Calculated properties

## Rh6Al2B in Fm-3m, (111) surface, 13.5 Å film
r2SCAN+SOC results
work function Φ: 4.87 eV

## AgZnTe₂ in I4̄2d, (110) slab, film thickness 6.6 Å
vdW-DF2 results
work function Φ: 5.75 eV

## HfCoAl₂ in Cmcm, (001) slab, film thickness 6.6 Å
mBEEF results
work function Φ: 4.03 eV

## La2Rh2In in P4/mbm, (100) surface, 11.4 Å film
optB88-vdW results
work function Φ: 2.78 eV

## TaMo in C2/m, (100) slab, film thickness 4.0 Å
DFT (LDA) results
work function Φ: 3.96 eV

## TaZn₃ in P6₃/mmc, (0001) slab, film thickness 11.1 Å
hybrid DFT (HSE06) results
work function Φ: 4.15 eV

## Ni₃Te₂Se₄ in C2/m, (110) slab, film thickness 14.4 Å
HSEsol results
work function Φ: 5.47 eV

## Ni3Bi2Te2 in C2/m, (110) surface, 11.3 Å film
r2SCAN+rVV10 results
work function Φ: 4.47 eV

## AgSn in I4/m, (100) surface, 15.9 Å film
r2SCAN+D3(BJ)-ATM results
work function Φ: 4.25 eV

## SrCa₂Mg₂Ga₂ in R3̄m, (112̄0) slab, film thickness 7.3 Å
r2SCAN+SOC results
work function Φ: 3.23 eV

## FeCoHfSi₂ in I4̄m2, (100) slab, film thickness 5.6 Å
DFT (PBEsol) results
work function Φ: 4.69 eV

## NbRuGe in P6̄m2, (112̄0) slab, film thickness 6.4 Å
r2SCAN+D3(BJ)+SOC results
work function Φ: 4.50 eV

## Ag2AlTe3 in Cc, (010) surface, 6.6 Å film
DFT (PBEsol) results
work function Φ: 5.51 eV

## LaPtAs, (110)-oriented film, film thickness ~7 Å, plane indexed on the ordered lattice, Gd replacing the outermost La atoms
DFT (PBEsol) results
work function Φ: 3.91 eV

## Sc₅ZrIn₄ in P4/mmm, (110) slab, film thickness 9.3 Å
hybrid DFT (HSE06) results
work function Φ: 3.70 eV

## WPt₂Ni in I4/mmm, (100) slab, film thickness 9.5 Å
DFT (r2SCAN) results
work function Φ: 5.37 eV

## BaPd₂Ag₄ in I4/mmm, (100) slab, film thickness 10.5 Å
DFT (LDA) results
work function Φ: 3.52 eV

## Ti₂VGe₆ in C222, (001) slab, film thickness 20.0 Å
DFT (PBEsol) results
work function Φ: 3.97 eV

## MoFe₄ in I4/mmm, (101) slab, film thickness 8.4 Å
DFT (PBEsol) results
work function Φ: 4.30 eV

## BaY₂S₃ in P3̄m1, (101̄0) slab, film thickness 13.8 Å
DFT (r2SCAN) results
work function Φ: 3.55 eV

## SrCa₂Au in P4mm, (110) slab, film thickness 10.6 Å
DFT (LDA) results
work function Φ: 1.89 eV

## YScAgCu in P4mm, (110) slab, film thickness 4.8 Å
vdW-DF-cx results
work function Φ: 2.65 eV

## CuSnSb in P3m1, (112̄0) slab, film thickness 8.1 Å
DFT (r2SCAN) results
work function Φ: 4.45 eV

## Ca3In3Sn2 in Cmcm, (110) surface, 8.7 Å film
BEEF-vdW results
work function Φ: 4.03 eV

## TaMoS₃Se in Pmc2₁, free-standing 2D crystal, thickness 1 layer
HSE06+D3(BJ) results
remark: doubtful
work function Φ: 6.14 eV

## Rb₄Hg₂O in C2/m, (110) slab, film thickness 12.4 Å
DFT (r2SCAN) results
work function Φ: 1.84 eV

## TiNbSb in P4/nmm, (001) surface, 17.6 Å film
DFT (r2SCAN) results
work function Φ: 3.76 eV

## Y₂CoAg in P4/mmm, (110) slab, film thickness 4.7 Å
LDA+SOC results
work function Φ: 3.06 eV

## Ti₄Ni₂P₃ in Amm2, (010) slab, film thickness 10.7 Å
DFT (r2SCAN) results
remark: doubtful: the smearing may have much effect on the result
work function Φ: 3.63 eV

## Ir4Cu in I4/m, (101) surface, 12.8 Å film
DFT (r2SCAN) results
work function Φ: 4.88 eV

## IrIn₂ in Fm3̄m, (110) slab, film thickness 6.7 Å
hybrid DFT (HSE06) results
work function Φ: 4.38 eV

## Ti₄In₂C in I4₁/amd, (001) slab, film thickness 6.4 Å
DFT (r2SCAN) results
work function Φ: 3.97 eV